{"compound": "MnMoTa2 (110)", "space_group": "No. 123", "system": "slab thickness = 6.6 Å", "method": "HSEsol", "remark": "doubtful", "spin polarisation of the electronic states near the Fermi level [%]": -15.05}
{"compound": "Co6Sc2B", "space_group": "No. 225", "system": "V_Co (q = 0) center, periodic cell with 36 atoms", "method": "DFT (PBEsol)", "remark": "doubtful", "spin polarisation of the electronic states near the Fermi level [%]": -10.22, "total magnetization of the cell [μ_B]": 4.571}
{"compound": "VMg2O4", "space_group": "No. 227", "system": "Ni_V center, 1/4 substitution", "method": "hybrid DFT (HSE06)", "spin polarisation of the electronic states near the Fermi level [%]": -13.17, "total magnetization of the cell [μ_B]": 5, "maximum spin magnetic moment on a single atom [μ_B]": 2.119}
{"compound": "Pd7Ca", "space_group": "No. 225", "system": "Co_Pd center (next to 12 Pd), 1/28 substitution", "method": "DFT (PBEsol)", "remark": "doubtful", "spin polarisation of the electronic states near the Fermi level [%]": -14.81, "total magnetization of the cell [μ_B]": 5.789}
{"compound": "MoFr2Cl6", "space_group": "No. 225", "system": "V_Fr (q = 0) center, periodic cell with 36 atoms", "method": "DFT (r2SCAN)", "spin polarisation of the electronic states near the Fermi level [%]": 99.98, "total magnetization of the cell [μ_B]": 7, "maximum spin magnetic moment on a single atom [μ_B]": 1.329}
{"compound": "RuV", "system": "film, in (110) orientation,, approx. thickness 13 Å, Cu instead of the outermost Ru", "method": "DFT (PBEsol)", "spin polarisation of the electronic states near the Fermi level [%]": -2.70, "maximum spin magnetic moment on a single atom [μ_B]": 1.183}
{"compound": "copper aluminate spinel", "system": "Ir_Al center, dopant: Ir, 25%", "method": "DFT (r2SCAN)", "spin polarisation of the electronic states near the Fermi level [%]": -79.32, "total magnetization of the cell [μ_B]": 2, "maximum spin magnetic moment on a single atom [μ_B]": 0.518}
{"compound": "AlCo2Mo (110)", "space_group": "No. 225", "system": "slab thickness = 4.1 Å", "method": "DFT (PBEsol)", "spin polarisation of the electronic states near the Fermi level [%]": -6.53, "maximum spin magnetic moment on a single atom [μ_B]": 0.222}
{"compound": "YbCr2Si2", "space_group": "I4/mmm", "method": "DFT (PBEsol)", "spin polarisation of the electronic states near the Fermi level [%]": 7.53, "maximum spin magnetic moment on a single atom [μ_B]": 0.180}
{"compound": "VTe4", "space_group": "P4/nbm", "system": "sheet, 1 layer", "method": "HSE06+D3(BJ)", "remark": "doubtful", "spin polarisation of the electronic states near the Fermi level [%]": 13.03}
{"compound": "FePtCu", "space_group": "Imm2", "system": "(100) surface, 5.4 Å film", "method": "hybrid DFT (HSE06)", "remark": "doubtful", "spin polarisation of the electronic states near the Fermi level [%]": -21.11}
{"compound": "WV3Se8", "space_group": "Cm", "system": "sheet, 2 layers", "method": "DFT (LDA)", "remark": "doubtful", "spin polarisation of the electronic states near the Fermi level [%]": 2.72}
{"compound": "BaIrO5", "space_group": "P-1", "system": "Ni substituting for Ir, 1 in 4", "method": "DFT (r2SCAN)", "spin polarisation of the electronic states near the Fermi level [%]": -26.91, "total magnetization of the cell [μ_B]": 2.836, "maximum spin magnetic moment on a single atom [μ_B]": 0.786}
{"compound": "Cu4AgCo (110)", "space_group": "No. 99", "system": "slab thickness = 5.5 Å", "method": "DFT (PBEsol)", "remark": "doubtful", "spin polarisation of the electronic states near the Fermi level [%]": -49.14}
{"compound": "Sr2Pt4Ga3As", "space_group": "C222", "system": "Co substituting for Pt (site 1 of 3), 1 in 12", "method": "DFT (r2SCAN)", "spin polarisation of the electronic states near the Fermi level [%]": -2.31, "total magnetization of the cell [μ_B]": 1.514, "maximum spin magnetic moment on a single atom [μ_B]": 1.641}
{"compound": "Ni3Pt2Co2 (11-20)", "space_group": "No. 166", "system": "slab thickness = 3.9 Å", "method": "DFT (PBEsol)", "remark": "doubtful", "spin polarisation of the electronic states near the Fermi level [%]": -70.58}
{"compound": "Au4Ti", "space_group": "No. 12", "system": "Ru_Ti center, 1/6 substitution", "method": "DFT (PBEsol)", "spin polarisation of the electronic states near the Fermi level [%]": -1.67}
{"compound": "Cu4AuEr", "space_group": "No. 216", "system": "Zn_Cu center, dopant: Zn, 25%", "method": "DFT (PBEsol)", "spin polarisation of the electronic states near the Fermi level [%]": -62.54, "total magnetization of the cell [μ_B]": 2.647, "maximum spin magnetic moment on a single atom [μ_B]": 2.614}
{"compound": "Al8Rh2Fe", "system": "film, in (001) orientation,, roughly 11 angstroms thick, using the ordered phase's crystallographic axes, outermost aluminum atoms replaced by indium", "method": "SCAN+rVV10", "remark": "doubtful", "spin polarisation of the electronic states near the Fermi level [%]": 23.43, "maximum spin magnetic moment on a single atom [μ_B]": 1.544}
{"compound": "GaIrV (10-10)", "space_group": "No. 189", "system": "slab thickness = 6.2 Å", "method": "r2SCAN+rVV10", "spin polarisation of the electronic states near the Fermi level [%]": 23.87, "maximum spin magnetic moment on a single atom [μ_B]": 2.013}
{"compound": "NpB12 (neptunium dodecaboride)", "space_group": "No. 225", "method": "DFT (PBEsol)", "spin polarisation of the electronic states near the Fermi level [%]": 48.32, "maximum spin magnetic moment on a single atom [μ_B]": 2.675}
{"compound": "VSe5", "space_group": "No. 63", "system": "2D form, thickness of 2 layers", "method": "rVV10", "spin polarisation of the electronic states near the Fermi level [%]": 31.91, "maximum spin magnetic moment on a single atom [μ_B]": 1.111}
{"compound": "GaCu2Mn (110)", "space_group": "No. 225", "system": "slab thickness = 8.3 Å", "method": "DFT (r2SCAN)", "remark": "doubtful", "spin polarisation of the electronic states near the Fermi level [%]": -19.84}
{"compound": "SnNiFeO4", "space_group": "No. 74", "system": "Bi_Fe center, 1/4 substitution", "method": "DFT (r2SCAN)", "spin polarisation of the electronic states near the Fermi level [%]": -8.42, "total magnetization of the cell [μ_B]": 4.633, "maximum spin magnetic moment on a single atom [μ_B]": 3.380}